Simulation summary

Formula  Space group  Theory  Result
YMg5Ag  Cmcm, #63  r2SCAN meta-GGA  width of hyperbolic range 0.00 eV; mean interband ε2 from 800 to 2500 nm 61
Nd2MgNi2  P4/mbm  r2SCAN meta-GGA  states at the Fermi level per eV per atom of its element (Nd 5d) 0.93; states at the Fermi level per eV per atom of its element (Ni 3d) 0.40
LaScZn2  P4/mmm, #123  r2SCAN meta-GGA  nearest neighbours (Sc–Zn) 2.86 Å; nearest neighbours (La–Zn) 3.30 Å
CaAu2  P6_3/mmc, #194  r2SCAN meta-GGA  permittivity at 633 nm (ε1) -4.2; permittivity at 633 nm (ε2) 15